Computed values

Fe$_{11}$Si$_{5}$ in Pm-3m, No. 221, $\mathrm{Sb_{Si}}$ defect (site 2 of 3), 5% Sb; r2SCAN; length of lattice vector a: 5.561 Å; average distance from the dopant site to its 8 nearest neighbors: 2.520 Å; per-atom volume change ΔV/V$_{0}$: 1.421 %
GaSbSr (100) in Pnma, No. 62, 12.1 Å film; r2SCAN; vacuum work function: 3.95 eV
1T-NbTe2 in P-3m1; PBEsol+DMFT; max. long-lived d moment (PM state): 0.182 Bohr magnetons; largest unscreened (instantaneous) d-shell local moment: 1.772 Bohr magnetons; quasiparticle mass enhancement factor m*/m$_{b}$: 1.144
Cu$_{3}$RuS$_{4}$ in I-42m, No. 121, neutral $\mathrm{Cu_{Ru}}$ defect, 32-atom cell; r2SCAN; DOS within ~0.4 eV of E$_{F}$: 0.560 states/eV per atom
BiEu$_{2}$Sb$_{2}$ in Immm, No. 71; PBEsol; DOS within ~0.4 eV of E$_{F}$: 2.818 states/eV per atom; DOS spin polarization near E$_{F}$: 87.40 %; highest spin magnetic moment among all atomic sites: 6.523 Bohr magnetons
BiO2 in Pnna, N substituting for O (2-fold site), 1 in 32; r2SCAN; cell spin magnetic moment: 1 Bohr magnetons; highest spin magnetic moment among all atomic sites: 0.849 Bohr magnetons
Mg2AgInTe4 in I-42m, Ga substituting for In, 1 in 4; PBEsol; computed largest gap near E$_{F}$: 1.107 eV; computed ε(lowest unoccupied) − ε(highest occupied): 1.107 eV
Mo$_{2}$Se$_{7}$TeV$_{2}$ in Cm, No. 8, neutral $\mathrm{Va_{Se}}$ defect (site 6 of 7), 24-atom cell, from the pure elements; rVV10; formation enthalpy: 2.07 eV
F$_{6}$Mn$_{2}$Sn (11-20) in P-31m, No. 162, 11.1 Å film; r2SCAN; EA: 2.25 eV
Zn2InPN4 in Pmn21, Zr substituting for In, 1 in 4; r2SCAN; ΔE$_{sub}$: -1.83 eV
Ba$_{3}$O$_{6}$Sb in R-3, No. 148, $\mathrm{Si_{Sb}}$ defect, 1 in 4; HSE06; DOS within ~0.4 eV of E$_{F}$: 0.560 states/eV per atom
SSe$_{4}$Sr$_{5}$ in I4/mmm, No. 139; LDA (remark: doubtful); m$_{e}$*: 0.38 mₑ
Ba5Ge2Bi in Fmmm, As substituting for Ge, 1 in 8; r2SCAN+SOC (remark: doubtful: it includes the strain energy of another functional's geometry); ΔE$_{sub}$: -1.49 eV
CoGe2 in I4/mcm, (101) surface, 5.6 Å film; HSEsol (remark: doubtful: it includes the strain energy of another functional's geometry); γ$_{surf}$: 1.21 J m-2
Y2NbFeSi2 in P-4m2, Ru substituting for Fe, 1 in 4; MS1; DOS within ~0.4 eV of E$_{F}$: 0.748 states/eV per atom; DOS spin polarization near E$_{F}$: -1.62 %; cell spin magnetic moment: 5.094 Bohr magnetons; highest spin magnetic moment among all atomic sites: 2.483 Bohr magnetons
RbSSe$_{2}$Sn in P-1, No. 2; PBEsol; bulk modulus B$_{0}$: 14 GPa
CdPb$_{2}$SeTe$_{2}$ (110) in C2/m, No. 12, 12.5 Å film; WC; ionization energy: 4.75 eV
Ca$_{2}$Cu$_{3}$Ga in P6$_{3}$/mmc, No. 194; PET-MAD-S 1.6 (machine-learned potential); G$_{H}$: 27.35 GPa; VRH Young's modulus: 71.58 GPa; stiffness matrix element C11: 95.54 GPa; stiffness matrix element C12: 41.96 GPa; stiffness matrix element C13: 41.24 GPa; stiffness matrix element C33: 125.3 GPa
BCo$_{2}$ in I4/mcm, No. 140, $\mathrm{Al_{B}}$ defect, 1 in 8; vdW-DF-cx; DOS within ~0.4 eV of E$_{F}$: 1.106 states/eV per atom; DOS spin polarization near E$_{F}$: -47.61 %; cell spin magnetic moment: 14.55 Bohr magnetons; highest spin magnetic moment among all atomic sites: 0.987 Bohr magnetons
Al$_{3}$AsGa$_{4}$Sb$_{6}$ in Cm, No. 8, $\mathrm{In_{Ga}}$ defect (site 3 of 4), 1 in 12; optB88-vdW (remark: doubtful: it includes the strain energy of another functional's geometry); ΔE$_{sub}$: 0.21 eV
AgErTe$_{2}$ (001) in P-42$_{1}$m, No. 113, 9.4 Å film; PBEsol; γ$_{surf}$: 0.35 J m-2
Hf$_{3}$S$_{9}$TeZr$_{2}$, $\mathrm{N_{S}}$ defect (site 3 of 9) in a sheet, 1 in 18; optB88-vdW (remark: doubtful); vacuum work function: 6.23 eV
F$_{18}$PbSr$_{2}$Zr$_{3}$ in Immm, No. 71; r2SCAN; density ρ: 3.141 g/cm^3; average nearest-neighbor distance: 2.068 Å; length of lattice vector a: 6.287 Å; b: 8.894 Å; unit cell dimension c: 18.87 Å; average distance from Sr to its 6 nearest neighbors: 2.421 Å
Sr2CaIr in Pnma, Co substituting for Ir, 1 in 8; MS-B86bl; DOS within ~0.4 eV of E$_{F}$: 0.603 states/eV per atom
CaCu2Pd2Zn2 in Imm2; r2SCAN; average distance from Pd to its 11 nearest neighbors: 2.772 Å
GeLaZn in I-4m2, No. 119; SOGGA; DOS within ~0.4 eV of E$_{F}$: 0.550 states/eV per atom
La$_{2}$O$_{6}$ScTi (010) in P2$_{1}$/c, No. 14, 8.5 Å film; r2SCAN; EA: 2.25 eV
IScTe in Pmmn, No. 59, two-dimensional crystal, 3 layers; rVV10; EA: 4.66 eV
Ca$_{2}$Pd$_{3}$Sb$_{2}$ in C2/m, No. 12, neutral $\mathrm{v_{Sb}}$ defect, 28-atom cell; r2SCAN+SOC; DOS within ~0.4 eV of E$_{F}$: 0.377 states/eV per atom
AgGeMg$_{2}$Te$_{4}$ in I-42m, No. 121; r2SCAN+D3(BJ); DOS within ~0.4 eV of E$_{F}$: 0.304 states/eV per atom
As$_{2}$Cl$_{9}$Cs$_{3}$ in P-3m1, No. 164, neutral $\mathrm{v_{Cs}}$ defect (site 1 of 2), 28-atom cell; AM05; computed largest gap near E$_{F}$: 2.359 eV; computed ε(lowest unoccupied) − ε(highest occupied): 0.000 eV
MoV$_{2}$ (110) in I4/mmm, No. 139, 10.6 Å film; HSE06; DOS within ~0.2 eV of E$_{F}$: 0.767 states/eV per atom